First-principles data

Crystal & Space group & Case & Theory & Remark & ¹³C Fermi contact term a [MHz] & ¹³C anisotropic hyperfine parameter b (A∥ = a + 2b) [MHz] \\
\hline
4H-SiC & P63mc & Al on Si's site next to interstitial F, 4H polytype, charge -1, spin 1/2, on the hexagonal site of Si, about C1 symmetry, nucleus: C with 3 Si at 1.83 to 1.90 Å, with the most spin & r2SCAN on HSE06 geometries & this charge is never the stable one; in a test radical the isotropic part was over 25% off the all-electron value & 104 & 58.3 \\
C & Fd-3m & Os on C's site, charge +1, spin 1/2, about D2d symmetry, nucleus: C with 4 C at 1.53 to 1.55 Å, 3.93 Å from the atom with the most spin, mean of 4 alike & r2SCAN on HSE06 geometries & another electronic state than HSE06's; in a test radical the isotropic part was over 25% off the all-electron value & -0.66 & 0.21 \\